Computed values

Zr7ReN8 (Fm-3m, No. 225) by DFT-PBEsol -> magnetic moment 0.00 μB per atom
Li3TaTe4 (P-43m, No. 215), neutral Te vacancy (V_{Te}), tellurium chemical potential at its upper limit by r2SCAN+rVV10 -> formation energy 3.28 eV
Zr2NbSi2 (C2/m, No. 12) by DFT (r2SCAN) -> shear elastic modulus 84 GPa, Young's modulus 210 GPa
GaMoO3 (C2/c) by r2SCAN+U -> crystallographic density Dx 5.46 g cm⁻³, energy above the convex hull of competing phases 92 meV/atom
Ag2SiTe3 (Cc, No. 9) by hybrid DFT (HSE06) -> calculated Eg (direct) 1.00 eV, calculated band-gap energy (incl. SOC) 0.83 eV
MgBe3Se4 (Amm2, No. 38) by HSE06 with spin-orbit coupling where it matters, at 300 K -> density of states effective mass of holes calculated with the HSE06 hybrid functional 0.78 m_e
Pb3Ge2Se6 (R-3c), interstitial H by r2SCAN, against HSE06's band edges -> donor depth below Ec 0.18 eV, acceptor level above the VBM 1.16 eV, deepest defect energy level (above the VBM or below the CBM, whichever is closer) 0.18 eV, H⁺ interstitial formation energy at the top of the valence band (chemical potential from H2 gas) 0.24 eV
Hf4AlPb2N2 (P-6m2, No. 187), treated as non-magnetic by r2SCAN+rVV10 -> crystallographic density Dx 11.66 g cm⁻³, atomization energy per atom 6.11 eV per atom, DOS(EF) 0.305 per eV per atom
Sr2Mg2ON2 (R-3m, No. 166) by DFT (r2SCAN) -> crystallographic density Dx 4.20 g cm⁻³, energy above the convex hull of competing phases 0 meV/atom, atomization energy per atom 4.25 eV per atom
ZrS2 (Pnma, No. 62) by r2SCAN+rVV10 -> V/N 22.9 Å^3/atom
KLi2Ba2H5Cl2 (I4/mmm, No. 139) by hybrid DFT (HSE06) -> calculated Eg 4.53 eV
PtAuTiTe6 (P312) by r2SCAN+D4 -> magnetic moment 0.00 μB per atom
LuTa3ReOs3 (R-3m, No. 166), (01-12)-oriented surface by DFT (r2SCAN) -> surface energy γ 2.76 J/m^2
GeAs2Te4 (P6_3mc, No. 186) by rev-vdW-DF2 -> V/N 28.3 Å^3/atom
CdIn4As4Te (P-3m1, No. 164) by r2SCAN+rVV10 (remark: the magnetic order is undecided) -> largest local moment 0.11 μB, μ_0M_s 0.01 T, modulus of the electron spin polarization P(EF) 63 %
Ti2O (Cmcm, No. 63) by DFT (r2SCAN) -> calculated Eg 0.00 eV